Computed values

Nb4CuC2S (P-6m2) / DFT (r2SCAN) / unscreened plasma energy of free electrons: 3.21 eV / least unscreened plasma energy over polarisations: 2.95 eV / lowest plasmon: 21.50 eV / plasmonic quality −ε1/ε2 at 633 nm: 0.10 / sunlight absorbed by an opaque piece: 40 % / daylight through a 10 nm film: 26 %
rhombohedral Ca$_4$In$_3$ (R$\bar{3}$) / DFT (r2SCAN) / unscreened plasma energy of free electrons: 2.72 eV / lowest plasmon: 11.11 eV / plasmonic quality −ε1/ε2 at 633 nm: 0.57 / sunlight absorbed by an opaque piece: 35 % / daylight through a 10 nm film: 34 % / width of hyperbolic range: 0.00 eV